MgTi$_{3}$N (Pm$\bar{3}$m) / r2SCAN meta-GGA / atomic volume 14.6 Å^3/atom
CoMnGaCrN$_{4}$ (P4/nmm) / r2SCAN meta-GGA / D$_{calc}$ 6.87 g/cm3 / E$_{hull}$ (compound itself excluded from the hull) 215 meV/atom / E$_{coh}$ 4.49 eV per atom / density of states at the Fermi level 0.15 per eV per atom
LiSc$_{2}$O$_{3}$ (Cmcm) / r2SCANh / net magnetic moment μ 0.00 μB per atom
Y2TaS5 (C2/m) / r2SCAN+rVV10 / ΔE$_{f}$ -1.88 eV per atom